Simulation summary

cubic Co7Mn [Fm-3m], (110) biaxial strain, ε = +1% | OFR2 | magnetization M: 1.82 μ_B/atom